Computed values

Formula	Symmetry	Case	Theory	Remark	Result
first transition state in the aqueous cleavage of the Si-N bond of Si(NH2)2-NH in the ring Si(NH2)2NH(SiH2NH)2 (a cluster model of silicon nitride) by HF	-	3 further explicit waters, etchant at 1 mol/L, associative path; at this point: Si-F forms	B3LYP-D4/C-PCM	-	interatomic distance r(Si-N) for the bond to the departing group 1.710 Å; imaginary frequency magnitude 139 cm-1; Si···F distance for the bond being formed 2.401 Å; ∠(forming bond, bond to LG) 79 degrees
reaction [CH3][N]1[Si]2[N]([CH3])[C]12[CH3]* → cyclo[C(CH3)(NCH3)N(CH3)Si]* on Ru(10-11)	-	-	harmonic transition-state theory on r2SCAN+rVV10//rev-vdW-DF2	the same calculation in rev-vdW-DF2 missed its lab check on barriers; a pose with a barely broken bond is lower; further bonds break past the saddle	common logarithm of the rate constant of the back reaction in s⁻¹ at 300 °C 8.9
diamond cubic Si	Fd-3m	Ge on Si's site next to Zn on Si's site, charge 0, spin 1, about Cs symmetry	r2SCAN on HSE06 geometries	the ground state is unsure	total spin population on the Ge atoms 0.22 electrons; total spin population on the Si atoms 1.57 electrons; total spin population on the Zn atoms 0.21 electrons
In-Ga-Zn oxide (amorphous, 2:1:2 metal atomic ratio)	-	Zn atom (bonded to 4 O; 3.85 Å from the defect) at an O vacancy (charge +2; the missing O was bonded to 3 In and 1 Zn; nearest metals In at 2.1 Å, Zn at 2.1 Å, In at 2.3 Å, In at 2.7 Å and In at 3.3 Å)	r²SCAN	such values missed their lab check; a learned potential made the glass	zinc-67 quadrupolar coupling C_Q 18.3 MHz; quadrupolar asymmetry 0.34
gas-phase dissociation GeCl(OEt) → Ge(OEt) + Cl	-	-	B2GP-PLYP-D3(BJ)//ωB97X-D3(BJ)	not checked against measurements	dissociation energy at 0 K 4.28 eV
reaction Ti(NH$_{2}$)(g) + e⁻ → Ti⁻(g) + NH$_{2}$(g)	-	-	ωB97M-V//ωB97X-D3(BJ)	not checked against measurements	thermodynamic energy threshold E$_{thr}$ at 0 K 3.21 eV
the 180° domain wall on (100) in polar orthorhombic (Pca21) ZrO2	-	with the tetragonal pattern kept and the polar layers in register, at -1% biaxial strain across the polar axis	r2SCAN+rVV10	not checked against measurements	domain wall energy 233.8 mJ/m²; areal energy barrier for the whole domain wall to move by one step, oxygen not leaving its cation tetrahedron 54.3 mJ/m²; threshold field E$_{th}$ for barrierless rigid DW displacement at 0 K, O ions remaining in their cation tetrahedra 4.9 MV/cm; polarization change across the domain wall, O staying in its cation tetrahedron 114.3 μC/cm²; lattice expansion perpendicular to the wall plane 0 pm
a 3-atom Ta cluster on monolayer 1T-HfS2	-	lowest heaped or upright form	r2SCAN+rVV10	-	minimum intra-cluster Ta-Ta bond length 2.53 Å; closest contact with a surface S atom 2.37 Å; overall charge state of the cluster from Bader charge analysis 1.93 e; Hirshfeld net spin population N↑ − N↓ of the cluster 1.3 μ_B; cluster/support interaction energy with the isolated cluster kept at its adsorbed geometry (positive for attraction) 7.23 eV
bare Rh(111)	-	Mo atom (in Cl4Mo; bonded to 4 Cl, and to 3 Rh of the surface) of the adsorbed product of the step MoCl5 → MoCl4* + Cl*, coverage 1.01 per nm²	RPBE ΔSCF on r2SCAN+rVV10 geometries	not checked against measurements; the product may have lower forms; about the mean of a spin-split line; less sure for a transition metal in a compound	Mo 3d5/2 chemical shift ΔE$_{B}$ referenced to Mo with 6 C neighbours in hexacarbonylmolybdenum vapour after adding the work function of the surface without the adsorbate -1.35 eV
am-InGaZnO$_{4}$ with a surface OH concentration of 6.9 per nm²	-	N atom (in C8H25N4Zr; bonded to 2 C and Zr, and to Ga of the surface) of reacted Zr(NMe2)4 (turned into C8H25N4Zr (with H from the slab, on Ga and O)), surface coverage 0.86 nm⁻²	PBEsol ΔSCF on r2SCAN+rVV10 geometries	not checked against measurements; one small patch, and a learned potential made the glass; the surface is metastable, as it has a lower form; other products may be lower	ΔBE(N 1s) relative to N bound to 2 C and Zr in Zr(NMe2)4(g) 0.39 eV
In-Ga-Zn oxide (amorphous, 2:1:1 metal atomic ratio)	-	O atom (bonded to 4 In; 3.86 Å from the defect) at an O vacancy holding two H (charge +2; as one H on metal and a hydroxyl; the missing O was bonded to 1 In, 1 Ga and 1 Zn; nearest metals Ga at 1.8 Å, Zn at 2.1 Å, In at 2.1 Å, Ga at 3.0 Å and Zn at 3.6 Å)	r²SCAN	such values missed their lab check; a learned potential made the glass; includes a lasting rearrangement of the glass	C_Q(¹⁷O) -2.51 MHz; quadrupolar asymmetry 0.27
cubic diamond (C)	-	$\mathrm{Au_{C}}$ defect, charge state 0, 3 unpaired spins, defect concentration 1e20 cm⁻³	HSE06 (partly with r2SCAN force constants) + T-matrix and Boltzmann transport	the same calculation in r2SCAN missed its lab check; leaves out scattering by the defect's spin or reorientation; from a small supercell, whose images affect the defect strongly	LTC at 300 K with the defect modelled solely by its mass difference ΔM 519 W/mK; phonon thermal conductivity at 300 K with defect-induced force-constant changes but no mass difference 985 W/mK